a free-standing (-111) slab of monoclinic (P21/c) HfO2 with 6 cation layers (bare, doped with 1 Ta for Hf and 1 N for O per 44 Å² cell, dopants in the outermost cation layer) was studied in PBEsol on r2SCAN+rVV10 geometries (remark: not checked against measurements), where its solution energy (taking up monoclinic TaON and giving off monoclinic HfO2) equals 0.078 eV per Ta and its change in vacuum-level offset upon doping (face nearer the dopants minus far face) equals -0.25 eV.